The (110) surface of Ca2Pd2Sn (C2/c) was studied in r2SCAN, where its γ_surf equals 0.92 J/m2.
The (100) face of tetragonal germanium disulphide (I-42d) was studied in r2SCAN+rVV10, where its γ_surf equals 0.69 J/m2.
Within r2SCAN, the (100) face of CaY3O2N2 (P4/mmm) is found to have a γ_surf of 1.06 J/m2.
The (110) face of sillenite Bi12AlO20 was studied in r2SCAN, where its γ_surf equals 0.50 J/m2.
The (13-1) face of Li10Au3Zn4GaAl2As10 (C2) was studied in r2SCAN, where its γ_surf equals 0.54 J/m2.
Within r2SCAN+rVV10, the (01-12) face of Re2B3 (rhenium boride) (R-3m) is found to have a γ_surf of 3.63 J/m2.
Within r2SCAN+rVV10, the (110) face of Sr7Bi3O2 (strontium bismuth oxide) (I4/mmm) is found to have a γ_surf of 0.60 J/m2.
The (11-20) face of NaCuS (sodium copper sulfide) (R3m) was studied in r2SCAN+rVV10, where its γ_surf equals 0.42 J/m2.
The (201) face of In2BrCl2 (P4/mmm) was studied in r2SCAN+rVV10 (remark: perhaps lowered by a distortion), where its γ_surf equals 0.03 J/m2.
The (01-12) face of NbN (niobium(III) nitride) (R-3m) was studied in PBEsol, where its γ_surf equals 2.09 J/m2.
Within r2SCAN, the (301) face of GeO2 (germanium(IV) oxide) (P2/m) is found to have a γ_surf of 1.06 J/m2.
The (103) surface of AgAlSi2As2P2 (P-4) was studied in r2SCAN (remark: may be polar), where its γ_surf equals 0.76 J/m2.